With PBE+U, we obtain for monoclinic Fe<sub>3</sub>NaO<sub>2</sub>F<sub>6</sub> [#14] a ΔH<sub>f</sub> of -2.46 eV per atom. With DFT (PBE), we obtain for monoclinic Ga<sub>3</sub>As<sub>2</sub>Sb [#8] ([001] axis strained uniaxially by +0.8%) a computed energy band gap of 0.00 eV. With DFT (PBEsol), we obtain for tetragonal FeBa<sub>2</sub>TeO<sub>6</sub> [#123] (ordered, space group P4/mmm, 67% unlike pairs) a DOS near E<sub>F</sub> (about ±0.4 eV) of 0.230 states/eV per atom, a near-E<sub>F</sub> spin polarization of -52.14 %, a largest atomic spin magnetic moment of 3.611 Bohr magnetons and an energy relative to the Fm-3m ordering of 33.72 meV atom⁻¹. Calculations on PbSi4C7 [P-6] (at 2 GPa) with GFN1-xTB (tight binding) yield a volume of 13.6 A^3/atom. Calculations on TaRu3 [Pm-3m] with DFT (PBE) yield a single-crystal elastic constant C44 of 172.5 GPa, a Hill-averaged Poisson ratio of 0.298, a longitudinal sound speed in the polycrystalline material of 5.775 km/s, a shear sound speed (polycrystalline) of 3.099 km/s and a Θ<sub>D</sub> (elastic) of 419.7 K. Calculations on orthorhombic Ti<sub>2</sub>HfPb<sub>3</sub>O<sub>9</sub> [#65] (pressure: 12 GPa) with CHGNet 0.3.0 (machine-learned potential) yield a volume of 12.4 A^3/atom. Calculations on orthorhombic ordered Sn<sub>0.5</sub>Ge<sub>0.5</sub>O<sub>2</sub> [#65] (+3% equibiaxial strain in (001), other strain components zero) with SevenNet-l3i5 (machine-learned potential) (remark: without LO-TO splitting) yield a top zone-centre optical mode of 688 1/cm. Calculations on Ta3VO10 [Pm] (at 4 GPa) with DFT (PBEsol) yield a unit-cell edge length a of 6.081 Å, a unit cell dimension b of 3.705 Å, a c of 7.130 Å, a mass density of 7.802 g/cm3, a mean nearest-neighbour distance of 1.895 Å and a min. O–1NN distance of 1.820 Å. Calculations on Ce2HfO6 [P-3m1] with SevenNet-l3i5 (machine-learned potential) yield a volume of 12.7 A^3/atom. With MACE-MPA-0 (machine-learned potential), we obtain for Ge3Si2 [R3m] (remark: without LO-TO splitting) a top zone-centre optical mode of 389 1/cm. With PET-OMat-S (machine-learned potential), we obtain for orthorhombic HfSnO<sub>4</sub> [#65] a volume of 12.7 A^3/atom. With DFT (r2SCAN), we obtain for monoclinic BST50 [#6] a computed energy band gap of 2.67 eV. When Ba0.5Sr0.5TiO3 (alloy, Pm-3m) is measured, the optical gap is 3.2 eV (film, spin-coated at 8000 rpm on Si, annealed at 850 C, Tauc plot from reflectance).